Mg2AgGa (space group P4/mmm)
functional: r2SCAN meta-GGA
unscreened plasma energy of free electrons: 8.24 eV
least unscreened plasma energy over polarisations: 7.49 eV
lowest plasmon: 11.17 eV
plasmonic quality −ε1/ε2 at 633 nm: 2.6
sunlight absorbed by an opaque piece: 16 %
daylight through a 10 nm film: 27 %

LaPtP (space group I41md)
functional: r2SCAN meta-GGA
calculated band gap: 0.00 eV

FePtO4 (space group Cmmm)
functional: r2SCAN+U
states at the Fermi level per eV per atom of its element (Fe 3d): 0.15
states at the Fermi level per eV per atom of its element (Pt 5d): 0.70
states at the Fermi level per eV per atom of its element (O 2p): 0.38

La2Pt4GaP3 (space group P-4m2)
functional: r2SCAN meta-GGA
interband ε2 (3 eV): 13
interband ε2 (5 eV): 8.4

Zr3Au2Zn4 (space group C2/m)
functional: r2SCAN meta-GGA
mean Bader charge (Zr): 1.38 e
mean Bader charge (Au): -1.49 e
mean Bader charge (Zn): -0.29 e

NaCrSnSe4 (space group Pm)
functional: r2SCAN+rVV10
Neel temperature: 70 K
mean field temperature: 169 K
Curie Weiss temperature: 9.9 K
magnon bandwidth: 48 meV
fastest magnon speed: 13 km/s

RhSnIrO6 (space group P4_2nm)
functional: r2SCAN meta-GGA
nearest neighbours (Ir–O): 1.95 Å
nearest neighbours (Rh–O): 1.99 Å
nearest neighbours (Sn–O): 2.04 Å

Au7Zn2Al (space group C2/c)
functional: r2SCAN meta-GGA
quadrupole coupling size (Al): 3.80 MHz
highest NQR line (Al): 1.05 MHz